First-principles data

Task: estimate the vdW-DF-cx result for RuMo3CN (space group #44).
Answer: density of states N(E) averaged over approximately EF ± 0.2 eV 0.519 states/eV per atom

Q: What does HSE12s give for GaSi5 (space group P-6m2)?
A: The density of states N(E) averaged over approximately EF ± 0.2 eV is 0.350 states/eV per atom.

Task: estimate the PBEsol result for A15 Nb3Sb (under biaxial strain of +2.4% in the (110) plane, other dimensions fixed).
Answer: density of states N(E) averaged over approximately EF ± 0.2 eV 0.614 states/eV per atom, E_strained − E_unstrained 25.87 meV/atom and average in-plane normal stress (+ tensile, − compressive) 9.064 GPa

Task: estimate the HSE06 result for Pt2CoAl3 (space group #123) (-0.75% [110] uniaxial strain).
Answer: density of states N(E) averaged over approximately EF ± 0.2 eV 0.219 states/eV per atom, E_strained − E_unstrained 0.507 meV/atom and applied uniaxial stress (σ > 0 for tension) -1.384 GPa